amorphous InGaZnO4 (cooled at 270 K/ps), metal with a share of the trapped electrons at an O vacancy holding one H (charge -1; with two electrons trapped on metals) by r2SCAN meta-GGA (remark: such values missed their lab check; a learned potential made the glass; most sites may ionize in a larger cell; some sites include a lasting rearrangement of the glass; most sites are probably less stable than at charge +1) => ⁷¹Ga nuclear quadrupole coupling constant C_Q (mean absolute value, 7 sites with Ga in that position) 17.3 MHz, minimum magnitude of C_Q(⁷¹Ga) over 7 such Ga sites 6.4 MHz, largest magnitude of the ⁷¹Ga quadrupole coupling constant C_Q over 7 sites where the metal is Ga 23.0 MHz, ⁷¹Ga NMR C_Q magnitude spread (1σ, 7 sites where that atom is Ga) 5.4 MHz